{"compound": "Sn4Ge2HfSiO16", "space_group": "Fmmm, orthorhombic", "system": "neutral Sn vacancy (site 1 of 2), 24-atom cell, from the pure elements", "method": "PBE", "remark": "doubtful", "formation energy [eV]": 10.59}